Simulation summary

1. (100)-oriented SrKBAs₂O₈ surface in Cc: r2SCAN specific surface energy 0.6 J/m²
2. Al2CS in P-3m1, temperature: 900, bands: hse06, carriers: holes, doping: 19: perturbation theory (r2SCAN) ε∞ used in AMSET 5.3
3. Ga₃Rh₄Fe in P4/mmm: r2SCAN, from the optical spectrum Drude plasma frequency 2.42 eV
4. Pt₃Ba₂Ge₅ in Ibam: r2SCAN V/N 21 Å3/atom
5. Ga₃Fe₂Mn₄ in P3̄m1: r2SCAN V/N 14 Å3/atom
6. BiSnIn in Pnma: r2SCAN+rVV10 magnetization M 0.0 Bohr magnetons per atom
7. MgKBO₃ in P2₁3: derived from AMSET without the carriers' screening of phonons (r2SCAN's bands fitted to HSE06's, with spin-orbit coupling), and from the phonons' Boltzmann equation (r2SCAN) peak n-type ZT at 900 K with the lattice thermal conductivity scaled from 300 K 0.145
8. Mo₃In₂O₁₂ in Pbcn: HSE06 electronic part of the relative permittivity (εel) 2.80, min ω_opt(Γ) 26 cm^-1, maximum phonon frequency ω_max at Γ (with NAC) 1036 cm^-1